Simulation summary

## Sb2WO6 (Aea2)
AM05 results
remark: doubtful
electron effective mass: 1.43 m_e

## matlockite-type BaFCl
HSE06@PBE results
theoretical energy band gap: 6.87 eV

## hafnium zirconium titanium nitride HfZr2TiN4 (Pmm2)
PET-MAD-S 1.6 (machine-learned potential) results
volume per atom: 11.4 Å³ per atom

## lithium cobalt chromium oxide Li2CoCrO4 (Imma)
DFT-r2SCAN results
largest single-site spin moment (m_max): 2.810 Bohr magnetons

## gallium sulfide GaS, ultrathin sheet, on the lattice of GaSe
HSE06@PBE results
electron affinity (EA): 4.48 eV

## intermetallic Pd2CuBi (P-6m2)
PET-MAD-S 1.6 (machine-learned potential) results
remark: without LO-TO splitting
highest Γ-point phonon frequency: 202 1/cm

## GeSSe (P3m1)
DFT-r2SCAN results
remark: doubtful: it includes the strain energy of another functional's geometry
formation enthalpy: -0.19 eV per atom

## CdBeSSe (P3m1)
DFT-PBE results
remark: doubtful
orientationally averaged electronic relative permittivity εr,∞: 6.540
polarization-averaged long-wavelength refractive index: 2.557